Computed values

Ga1 O4 Tc1 (space group I41md, tetragonal)
functional: r2SCAN meta-GGA
E(lowest non-altermagnetic order) − E(lowest altermagnetic order): -90.7 meV per magnetic atom

Au2 O4 Y1 (space group C2/c, monoclinic)
functional: r2SCAN meta-GGA
E(lowest non-altermagnetic order) − E(lowest altermagnetic order): -2.9 meV per magnetic atom